Within PBEsol, a (010) film of SnSiO4 (about 9 Å thick ({100} on the underlying tetragonal axes), with Se for the outermost O) is found to have a CBM depth below vacuum of 4.8 eV.

the (112̄0) trigonal As1 In3 P1 Sb1 surface (space group P3m1) (d_slab = 8.9 Å) was studied in PBE+D3(BJ), where its CBM depth below vacuum equals 4.0 eV.